Simulation summary

r2SCAN+rVV10 gives a surface Zn atom (bonded to 2 O and F, and to F of the adsorbate; 2.7 Å below the adsorbate-free surface's top heavy atom) beside reacted F2 (split into 2 × F (on Zn)) on wurtzite ZnO(10-10) face after fluorination to 11.9 F atoms per nm² (surface coverage 0.75 nm⁻²) (remark: the surface is metastable, as it has a lower form; other products may be lower) a shortest bond length Zn-O of 1.92 Å, a longest bond length Zn-O of 1.95 Å, a bond length Zn-F of 2.04 Å and a bond length Zn-F (to the adsorbate) of 2.04 Å.